Computed values

According to r²SCAN, brittle cleavage on a (01-12) plane containing an interstitial hydrogen layer in lithium tantalate (LiTaO3) (R3c, No. 161) (LiNbO3-type structure, 7.12 H per nm² or 2 per primitive cell of the plane, neutral cell, cut between atomic planes 1.03 Å apart, with Li outermost on one side and O on the other, with H on the relaxed surface after cleaving, on the side cut with Li outermost) has a net Bader charge of hydrogen, the lower of its 2 different values of -0.07 e, a q_Bader(H), higher of 2 distinct values of 0.06 e, a minimum H-H distance of 0.751 Å, a lower of the 2 distinct heights h_H of hydrogen over the uppermost host-lattice atom of 1.26 Å and a z(H) − z(outermost host atom), max. of 2 distinct values of 1.74 Å.